Crystal & Case & Theory & Remark & Result \\
\hline
SiH3 adsorbed on Ni-terminated δ-Ni2Si(100) (axes b < a < c) precovered with 1.9 (EtCp) per nm² & simulation cell of 1.57 nm² in the surface plane & rev-vdW-DF2 & - & shortest Si-Ni distance (adsorbate Si, surface Ni) 2.27 angstrom; shortest H-Ni distance (adsorbate H, surface Ni) 1.62 angstrom; longest Si-H bond length in the adsorbate 1.67 angstrom \\
Si2H6 adsorbed on bare Ni(111) & coverage 1.20 per nm², intact & r²SCAN+rVV10 & partly dissociated, with a bond stretched by over 18%; at best metastable, as a reacted form is lower in r2SCAN+rVV10 & shortest adsorbate–surface Si–Ni distance 2.18 angstrom; shortest adsorbate–surface H–Ni distance 1.55 angstrom; largest-magnitude change in Si-Si bond length on adsorption (signed) 0.583 angstrom; largest adsorption-induced change in Si-H bond length 0.266 angstrom \\